## Ag1 Cu1 In2 Te4 [I-4], (0 0 1) facet, terminated by a half layer of Te over AgIn, from the bulk band edges
r²SCAN+rVV10 results
ionization energy: 4.54 eV

## Be1 Se2 Zn1 [Pmc21], (1 0 0) facet, terminated by ZnSe over BeSe, from the bulk band edges
r²SCAN results
ionization energy: 5.74 eV

## Be1 Mg1 Se2 [I-42d], (1 0 1) facet, terminated by a half layer of Se over Mg, from the bulk band edges
r²SCAN results
ionization energy: 6.25 eV

## CoV2Se4 [C2/m], (20-1) surface, ending in Se over VSe, from the bulk band edges
r²SCAN results
ionization energy: 5.15 eV

## Sr4PtZr3O12 [P-1], (100) surface, ending in O over O and O, from the bulk band edges
r²SCAN results
ionization energy: 5.33 eV

## LiNbO3-type ZnSnO3 [R3c], (11-20) surface, ending in O over O and O, from the bulk band edges
r²SCAN results
ionization energy: 7.77 eV

## 6H-Ba3Cr2WO9 [P63/mmc], (10-12) facet, terminated by a half layer of Ba over BaO2, from the bulk band edges
r²SCAN+U results
ionization energy: 3.41 eV

## ScVPt2Sn2 [Pmn21], (010) surface, ending in VPtSn over Pt, from the bulk band edges
HSE results
ionization energy: 4.48 eV